First-principles data

Crystal & Symmetry & Method & Result \\
\hline
trigonal Al$_3$Co$_2$Mn$_5$V$_2$ & No. 164 & r²SCAN+DMFT at 600 K with a fixed double counting & change in resistivity ρ on lowering the assumed scattering rate from Γ to Γ/10 11 %; DMFT-calculated S²/ρ in the PM phase at 600 K 0.6 μW/(cm K²); paramagnetic-state electron thermal conductivity at 600 K from dynamical mean-field theory 6.1 W/(m·K) \\
tetragonal Ni$_2$ThSi$_2$ & No. 139 & r²SCAN & bulk modulus K 160 GPa \\